Simulation summary

BiAs in R3m, (01-12) surface | r2SCAN+rVV10 | specific surface energy: 0.5 J/m2
1.65 µm of Al3GaAs4, doped to 1e15 cm⁻³ | VASP (mBJ) (remark: an upper limit) | log₁₀ of the tunnelling current density Jt at the breakdown voltage: -20 A/cm²
LaAl4C3N in Cm | DFT-r2SCAN | formation enthalpy: -0.6 eV per atom
Ge: the Ge(001) surface with 1 Cl, 1 Ge, 1 S and 2 H added, structure 9dbd83 | DFT-r2SCAN | net change in energy since the start: -0.12 eV
Na5O(OH)3 in Cm | DFT-r2SCAN | average volume per atom: 13 Å³/atom
chalcopyrite-type zinc silicon phosphide | HSE06+D3 | formation enthalpy: -0.4 eV per atom [observed: formation enthalpy -123.9 kJ/mol]
NaScHfO4 in Pnma | DFT-r2SCAN | total magnetic moment per atom: 0.0 μB per atom
C defect in Al22Ga26N48 (+1% strain) | VASP (PBEsol, Makov-Payne) | (+/−) transition level depth: -0.206 eV | effective U: 0.495 eV | optical ionisation energy: 0.880 eV